When a neutral Ga antisite on the Zr site (GaZr) in hexagonal Zr2Pt2GaAl (P-6m2) (calculated in a cell of 36 atoms) is calculated with r²SCAN+SOC (remark: doubtful: the cells may differ in a second way, such as a distortion that only some of them made, so their differences needn't come from the stated change), the mean density of states in a window of roughly ±0.4 eV centred on EF is 0.563 states/eV per atom.
We ran PET-MAD-S 1.6 (machine-learned potential) on monoclinic Pd3Au2SnAs2 (Cm) (remark: doubtful: it relaxed to a cell whose proportions differ from the given one's by over 8%) and found that its polycrystalline shear modulus in the Voigt-Reuss-Hill approximation is 18.13 GPa, its Young's modulus (Voigt–Reuss–Hill average) is 50.76 GPa, its maximum zone-centre vibrational frequency of the computational cell is 228.3 1/cm, its Au5SnAs2–Pd5SnAs2 mixing energy (Immm endmembers as reference) is -8.769 meV/atom, its VRH Poisson's ratio is 0.400 and its speed of sound (longitudinal, polycrystalline) is 3.105 km s⁻¹.
When LaZrNi2Ge2 (P-3m1) is calculated with PBEsol, the mean density of states in a window of roughly ±0.4 eV centred on EF is 0.602 states/eV per atom.
When Zn substituting for Co (ZnCo) in CsCl-type CoSi (Pm-3m) (site fraction 1/16) is calculated with LDA, the mean density of states in a window of roughly ±0.4 eV centred on EF is 0.795 states/eV per atom, the net magnetic moment of the simulation cell (spin only) is 0.001 Bohr magnetons, the max. atomic spin moment ms is 0.000 Bohr magnetons and the spin polarization near EF is -5.33 %.
We ran r2SCAN on a neutral Ge antisite on the Te site (GeTe) (next to 3 Sb) in a sheet of GeSb2Te4 (calculated in a cell of 28 atoms) (remark: doubtful) and found that its electron work function is 5.22 eV.
We ran HSE06 on rhombohedral MgLa2GeO6 (R-3) and found that its calculated width of the largest electronic gap close to EF is 6.200 eV and its calculated HOMO-LUMO energy gap ΔEHL is 6.200 eV.
When tetragonal Ba2ZrTiN4 (P4mm) is calculated with PBE0, the calculated width of the largest electronic gap close to EF is 2.616 eV and the calculated HOMO-LUMO energy gap ΔEHL is 2.616 eV.
When a (0001)-oriented surface of rhombohedral Mg3V2O8 (R-3m) (slab thickness = 13.7 Å) is calculated with MS2, the valence band maximum below the vacuum level is 6.94 eV.
When a (100)-oriented surface of monoclinic La4GaSb (C2/c) (slab thickness = 8.2 Å) is calculated with HISS, the mean density of states in a window of roughly ±0.2 eV centred on EF is 1.012 states/eV per atom.
We ran PBEsol on a neutral C monovacancy (VC) (next to 3 Ni and 6 Ti) in hexagonal TiNiC (P-62m) (calculated in a cell of 27 atoms) and found that its mean density of states in a window of roughly ±0.4 eV centred on EF is 0.598 states/eV per atom.
When tetragonal HfPd2Au (P4/mmm) is calculated with PBEsol, the ΔHf is -0.67 eV per atom.
We ran HSE06 on a (100)-oriented surface of tetragonal Na2CdGeO4 (I-4) (slab thickness = 7.7 Å) (remark: doubtful: it includes the strain energy of another functional's geometry) and found that its surface formation energy is 0.97 J/m^2.
When a neutral H monovacancy (VH) in cubic Ba2OsH6 (Fm-3m) (36-atom cell, μi = μi(pure element)) is calculated with HSE06 (remark: doubtful: it includes the strain energy of another functional's geometry), the defect formation enthalpy ΔHf is 1.77 eV.
When P substituting for Sb in Zr5Sb3As (P63/mcm) (1 in 12) is calculated with r²SCAN+SOC, the mean density of states in a window of roughly ±0.4 eV centred on EF is 0.521 states/eV per atom.
We ran HSE12 on an ultrathin sheet of rhombohedral MnGeTe3 (R-3) (1 layer thick) and found that its magnetic moment is 0.80 μ_B/atom.
We ran r²SCAN+rVV10 on neutral interstitial B (B(i)) in tetragonal WCr3 (P4/mmm) (supercell size: 32 atoms, chemical potential limit: W-rich) (remark: doubtful: it includes the strain energy of another functional's geometry) and found that its defect formation enthalpy ΔHf is 1.53 eV.
When a (101)-oriented surface of tetragonal RhCo2Ni2Al5 (P4/mmm) (slab thickness = 11.2 Å) is calculated with r2SCAN, the mean density of states in a window of roughly ±0.2 eV centred on EF is 0.366 states/eV per atom, the spin polarization near EF is 8.28 % and the max. atomic spin moment ms is 1.803 Bohr magnetons.
When a film, in (10-10) orientation, of Y3PtIn3Sn2 (≈13-Å-thick layer, indices in the ordered crystal's lattice basis) is calculated with PBEsol, the calculated VBM–CBM gap is 0.00 eV.
We ran r2SCAN on a neutral Hf antisite on the Sb site (HfSb) in hexagonal Hf5CuSb3 (P63/mcm) (calculated in a cell of 36 atoms) and found that its mean density of states in a window of roughly ±0.4 eV centred on EF is 0.571 states/eV per atom.
When tetragonal YRhAl5 (P4/mmm) is calculated with PET-OMat-S (machine-learned potential), the second-order elastic constant C44 is 67.07 GPa and the VRH Poisson's ratio is 0.209.
We ran rMS-RPBEl on monoclinic Sr3MgIn (C2/c) and found that its mean density of states in a window of roughly ±0.4 eV centred on EF is 0.743 states/eV per atom.
We ran PBEsol on SrAl2O4 (C2) and found that its mean Sr–neighbor distance (5 nearest neighbors) is 2.572 Å.
We ran HISS on the (100) surface of HfCoSi3 (Cmmm) (7.6 Å film) and found that its mean density of states in a window of roughly ±0.2 eV centred on EF is 0.398 states/eV per atom.
We ran r²SCAN+rVV10 on an ultrathin sheet of monoclinic SrPb2O2Cl2 (C2/m) (2 layers thick) and found that its cleaving energy is 0.33 J/m^2.